Simulation summary

compound; symmetry; case; method; remark; result
HfZrO4; Pc; C on O's site, polar orthorhombic phase, Hf and Zr in alternate (001) planes, charge +1, spin 1/2, on the O site with 2 Hf and 2 Zr at a mean 2.19 Å, about C1 symmetry, nucleus: O with 2 Hf at 2.13 to 2.23 Å and 2 Zr at 2.15 to 2.24 Å, 2.79 Å from the atom with the most spin; r2SCAN on HSE06 geometries; "this charge is never the stable one; in a test radical the isotropic part was over 25% off the all-electron value"; "¹⁷O isotropic hyperfine coupling constant -9.17 MHz; A_dip(¹⁷O) (A∥ = A_iso + 2A_dip) -3.11 MHz"
baddeleyite-type HfO2; -; Nb substituting for Hf (Nb_Hf), charge -1, spin 1, about C1 symmetry, nucleus: O with 3 Hf at 2.11 to 2.21 Å and 1 Nb at 2.26 Å, 2.26 Å from the atom with the most spin; r2SCAN on HSE06 geometries; in a test radical the isotropic part was over 25% off the all-electron value; "¹⁷O isotropic hyperfine coupling constant -0.97 MHz; A_dip(¹⁷O) (A∥ = A_iso + 2A_dip) 0.85 MHz"
B4 ZnO; -; Li–vacancy complex (Li_Zn–Va_Zn), charge -2, spin 1/2, about C1 symmetry, nucleus: O with 4 Zn at 1.97 to 1.99 Å, 3.01 Å from the atom with the most spin; r2SCAN on HSE06 geometries; in a test radical the isotropic part was over 25% off the all-electron value; "¹⁷O isotropic hyperfine coupling constant -3.90 MHz; A_dip(¹⁷O) (A∥ = A_iso + 2A_dip) -5.54 MHz"
ZrSiO4; I41/amd; vacant Si site (Va_Si), charge -1, spin 1/2, about C1 symmetry, nucleus: O with 1 Si at 1.63 Å and 2 Zr at 2.17 to 2.23 Å, 2.67 Å from the atom with the most spin; PBEsol on HSE06 geometries; the state is in doubt; "¹⁷O isotropic hyperfine coupling constant -6.99 MHz; A_dip(¹⁷O) (A∥ = A_iso + 2A_dip) -4.09 MHz; ¹⁷O nuclear quadrupole coupling e²Qq/h -2.28 MHz; atomic spin population (Voronoi partitioning) 0.024 electrons"
α-quartz SiO2; -; Sb substituting for Si (Sb_Si), charge 0, spin 1/2, about C1 symmetry, nucleus: O with 1 Si at 1.62 Å and 1 Sb at 1.90 Å, 1.9 Å from the atom with the most spin; PBEsol on HSE06 geometries; -; "¹⁷O isotropic hyperfine coupling constant -39.5 MHz; A_dip(¹⁷O) (A∥ = A_iso + 2A_dip) -8.00 MHz; ¹⁷O nuclear quadrupole coupling e²Qq/h -6.11 MHz; atomic spin population (Voronoi partitioning) 0.048 electrons"
MgO; Fm-3m; vacant O site (Va_O), charge +1, spin 1/2, about Oh symmetry, nucleus: O with 6 Mg at 2.10 to 2.11 Å, 3.57 Å from the atom with the most spin, mean of 24 alike; DD-PBE0 on HSE06 geometries; -; "¹⁷O isotropic hyperfine coupling constant -0.66 MHz; A_dip(¹⁷O) (A∥ = A_iso + 2A_dip) -0.10 MHz; ¹⁷O nuclear quadrupole coupling e²Qq/h -0.04 MHz; atomic spin population (Voronoi partitioning) 0.000 electrons"
rutile (TiO2); -; Ga substituting for Ti (Ga_Ti), charge 0, spin 1/2, about C1 symmetry, nucleus: O with 3 Ti at 1.92 to 2.01 Å, 2.74 Å from the atom with the most spin, mean of 2 alike; r2SCAN on HSE06 geometries; in a test radical the isotropic part was over 25% off the all-electron value; "¹⁷O isotropic hyperfine coupling constant -4.30 MHz; A_dip(¹⁷O) (A∥ = A_iso + 2A_dip) -4.61 MHz"
alpha-Al2O3; -; C substituting for Al (C_Al), charge 0, spin 1/2, about C3 symmetry, nucleus: O with 3 Al at 1.76 to 1.86 Å, 2.63 Å from the atom with the most spin, mean of 3 alike; PBEsol on HSE06 geometries; -; "¹⁷O isotropic hyperfine coupling constant -4.60 MHz; A_dip(¹⁷O) (A∥ = A_iso + 2A_dip) -2.47 MHz; ¹⁷O nuclear quadrupole coupling e²Qq/h 3.13 MHz; atomic spin population (Voronoi partitioning) 0.017 electrons"
bixbyite In2O3; Ia-3; Si on In's site next to interstitial O, charge +2, spin 1/2, on the In site with 6 O at a mean 2.19 Å, about C1 symmetry, nucleus: O with 1 O at 1.32 Å and 3 In at 2.21 to 2.49 Å, 1.32 Å from the atom with the most spin; r2SCAN on HSE06 geometries; in a test radical the isotropic part was over 25% off the all-electron value; "¹⁷O isotropic hyperfine coupling constant -44.4 MHz; A_dip(¹⁷O) (A∥ = A_iso + 2A_dip) -56.9 MHz"
InGaZnO4; P2/m; Co substituting for Ga (Co_Ga), Ga and Zn ordered in rows, charge 0, spin 2, about Cs symmetry, nucleus: O with 1 Co at 1.87 Å, 1 Ga at 1.89 Å and 1 Zn at 2.01 Å, 1.87 Å from the atom with the most spin, mean of 2 alike; PBEsol on HSE06 geometries; -; "¹⁷O isotropic hyperfine coupling constant -15.0 MHz; A_dip(¹⁷O) (A∥ = A_iso + 2A_dip) -2.52 MHz; ¹⁷O nuclear quadrupole coupling e²Qq/h 3.88 MHz; atomic spin population (Voronoi partitioning) 0.233 electrons"
sinoite (Si2N2O); -; B–H complex (B_Si–H_i), charge +1, spin 1/2, about C1 symmetry, nucleus: O with 1 B at 1.43 Å and 1 Si at 1.64 Å, 2.45 Å from the atom with the most spin; DFT-HSE06; -; "¹⁷O isotropic hyperfine coupling constant -17.8 MHz; A_dip(¹⁷O) (A∥ = A_iso + 2A_dip) -7.09 MHz; ¹⁷O nuclear quadrupole coupling e²Qq/h -6.64 MHz; quadrupole asymmetry parameter 0.18; atomic spin population (Voronoi partitioning) 0.039 electrons; PAW-sphere s spin population of the atom 0.002 electrons"
cubic Y2O3; Ia-3; vacancy of Y, charge +2, spin 3/2, on the Y site with 6 O at a mean 2.28 Å, about C2 symmetry, nucleus: O with 3 Y at 2.17 to 2.23 Å, 3.13 Å from the atom with the most spin, mean of 2 alike; PBEsol on HSE06 geometries; "the state is in doubt; the ground state is unsure"; "¹⁷O isotropic hyperfine coupling constant -2.71 MHz; A_dip(¹⁷O) (A∥ = A_iso + 2A_dip) -6.93 MHz; ¹⁷O nuclear quadrupole coupling e²Qq/h 1.72 MHz; atomic spin population (Voronoi partitioning) 0.159 electrons"
m-ZrO2; -; Cu substituting for Zr (Cu_Zr), charge +2, spin 3/2, about C1 symmetry, nucleus: O with 3 Zr at 2.08 to 2.16 Å, 6.09 Å from the atom with the most spin; DFT-HSE06; "a lower, rearranged state exists; the ground state is unsure"; "¹⁷O isotropic hyperfine coupling constant -2.98 MHz; A_dip(¹⁷O) (A∥ = A_iso + 2A_dip) -2.81 MHz; ¹⁷O nuclear quadrupole coupling e²Qq/h -1.43 MHz; quadrupole asymmetry parameter 0.40; atomic spin population (Voronoi partitioning) 0.048 electrons; PAW-sphere s spin population of the atom 0.001 electrons"
β-Ga2O3; C2/m; interstitial O (O_i), charge -1, spin 1/2, about Ci symmetry, nucleus: O with 3 Ga at 1.87 to 1.93 Å and 1 O at 2.13 Å, 2.13 Å from the atom with the most spin, mean of 2 alike; r2SCAN on HSE06 geometries; "this charge is never the stable one; in a test radical the isotropic part was over 25% off the all-electron value"; "¹⁷O isotropic hyperfine coupling constant -57.5 MHz; A_dip(¹⁷O) (A∥ = A_iso + 2A_dip) -31.9 MHz"
4H-SiC; P63mc; O on C's site next to O on C's site, 4H polytype, charge +1, spin 1/2, on the hexagonal site of C and the hexagonal site of C, about C1 symmetry, nucleus: O with 3 Si at 1.81 to 1.87 Å, part of the defect, 3.91 Å from the atom with the most spin; r2SCAN on HSE06 geometries; "this charge is never the stable one; in a test radical the isotropic part was over 25% off the all-electron value"; "¹⁷O isotropic hyperfine coupling constant -1.13 MHz; A_dip(¹⁷O) (A∥ = A_iso + 2A_dip) -0.64 MHz"
alpha-quartz GeO2; P3121; B on Ge's site, charge +1, spin 1, about C1 symmetry, nucleus: O with 2 Ge at 1.73 to 1.75 Å, 4.74 Å from the atom with the most spin; r2SCAN on HSE06 geometries; "a lower, rearranged state exists; in a test radical the isotropic part was over 25% off the all-electron value"; "¹⁷O isotropic hyperfine coupling constant -0.97 MHz; A_dip(¹⁷O) (A∥ = A_iso + 2A_dip) -4.00 MHz"
HfSiO4; I41/amd; vacancy of Hf next to interstitial H, charge 0, spin 1/2, about C1 symmetry, nucleus: O with 1 Si at 1.61 Å and 2 Hf at 2.13 to 2.27 Å, 2.73 Å from the atom with the most spin; DD-PBE0 on HSE06 geometries; this charge is never the stable one; "¹⁷O isotropic hyperfine coupling constant -1.86 MHz; A_dip(¹⁷O) (A∥ = A_iso + 2A_dip) -4.73 MHz; atomic spin population (Voronoi partitioning) 0.024 electrons"